Q: What does r2SCAN meta-GGA give for Sn substituting for Ga in GaAl2BAs4 (R3m) (1 in 4)?
A: The a is 3.903 Å, the lattice constant c is 38.13 Å, the ⟨d⟩ from the doped site to its 4 NNs is 2.566 Å and the change in cell volume per atom is 1.683 %.